Fe1 O7 P2 Zn1 (P1, #1) was studied in PBEsol+SOC, where its net magnetic moment equals 0.4 μB/atom.
Within HSE, Fe5NiGa2 (I4/mmm) (-3% biaxial strain in the (100) plane) is found to have a net magnetic moment of 1.8 μB/atom.
Within r²SCAN, AlB2-type chromium diboride (P6/mmm, #191) (+0.75% shear strain between [1-100] and [11-20]) is found to have a net magnetic moment of 0.7 μB/atom.
Co1 Mo3 (Immm, #71) (+1% uniaxial strain along [001], other dimensions held) was studied in DFT-LDA, where its net magnetic moment equals 0.3 μB/atom.